DFT results

Ag migration along the hcp Ru (11-21)[1-100] symmetric tilt GB was studied in r²SCAN (remark: this method missed its lab check), where its energy of the substitutional Ag above the most stable state of Ag there equals 0.00 eV and its energy of the pair of substitutional Ag and a vacancy on Ru sites above the most stable state of Ag there equals 1.49 eV.